[RPBE] Ti substituting for Al at the coincidence interface of Al3Sc(111) with N-terminated wurtzite AlN(000-1), one solute atom per 1.16 nm², matched at 4:13 surface cells, rotated by 13.9°, AlN strained by 3.2% and 3.2% (remark: not checked against measurements; an idealized interface, with no sites tried inside the AlN): impurity segregation energy at the most favourable site with respect to a substitutional lattice site in bulk Al3Sc (negative = exothermic) = -1.02 eV
[DFT-PBEsol] Co substituting for Al at the Al3Sc(111)/N-terminated TiN(111) coincidence interface, area per solute 0.87 nm², supercell with 1:4 surface cells, rotation angle 0°, in-plane strains in TiN of -3.4% and -3.4% (remark: not checked against measurements; an idealized interface, with no sites tried inside the TiN): impurity segregation energy at the most favourable site with respect to a substitutional lattice site in bulk Al3Sc (negative = exothermic) = -0.03 eV